Calculated properties

N3NbTaV (space group P3m1) by r2SCAN -> DOS within ~0.4 eV of E_F 0.119 states/eV per atom
Ga2InPSb2 (space group P3m1), tin at the antimony position (Sn_Sb) (next to 3 Ga and 1 In), 1 in 8 by PBE -> DOS within ~0.4 eV of E_F 0.163 states/eV per atom
ZrC (space group P63/mmc) by PBE -> DOS within ~0.4 eV of E_F 0.116 states/eV per atom
C5Ge2Si7 (space group P1) by LDA -> DOS within ~0.4 eV of E_F 0.128 states/eV per atom
AuLiZn2 (space group Fm-3m), neutral gold on the lithium site (Au_Li), 32-atom cell by PBE+D3(BJ) -> DOS within ~0.4 eV of E_F 0.270 states/eV per atom
Mo3ReS7Te (space group P3m1), neutral vacancy on the sulfur sublattice (V_S) (site 6 of 7), 36-atom cell by r2SCAN+rVV10 -> DOS within ~0.4 eV of E_F 0.243 states/eV per atom
Ti4CN3 (space group R-3m) by PBEsol -> DOS within ~0.4 eV of E_F 0.358 states/eV per atom
AuCaPdSi2 (space group F222) by PBEsol -> DOS within ~0.4 eV of E_F 0.416 states/eV per atom, CaPd2Si2–CaAu2Si2 mixing energy (I4/mmm endmembers as reference) 3.471 meV atom⁻¹
Ag4InY (space group F-43m) by PBE -> DOS within ~0.4 eV of E_F 0.140 states/eV per atom
AgAs2CaCo (space group I-4m2), palladium at the cobalt position (Pd_Co), 1 in 6 by PBE -> DOS within ~0.4 eV of E_F 0.629 states/eV per atom, spin polarisation in the vicinity of the Fermi level -9.86 %, total spin moment per cell 1.294 μB, highest spin magnetic moment among all atomic sites 1.242 μB
pyrite-type IrO2, phosphorus at the oxygen position (P_O), 6.25% P by r2SCAN -> DOS within ~0.4 eV of E_F 0.587 states/eV per atom
CoNiSi (space group Pmn21) by r2SCAN -> DOS within ~0.4 eV of E_F 0.725 states/eV per atom
GeSiW (space group Fmm2), neutral silicon on the germanium site (Si_Ge) (next to 1 Ge, 4 Si and 5 W), 27-atom cell by r2SCAN -> DOS within ~0.4 eV of E_F 0.160 states/eV per atom
Hf3N4Zr (space group P4/mmm), tantalum at the zirconium position (Ta_Zr), 1 in 4 by PBE -> DOS within ~0.4 eV of E_F 0.329 states/eV per atom
alpha-Sn (space group Fd-3m), neutral F interstitial, 32-atom cell by r2SCAN+D3(BJ)-ATM -> DOS within ~0.4 eV of E_F 0.105 states/eV per atom
N4Nb3Ta (space group Pmm2), neutral niobium on the tantalum site (Nb_Ta), 32-atom cell by rev-vdW-DF2 -> DOS within ~0.4 eV of E_F 0.203 states/eV per atom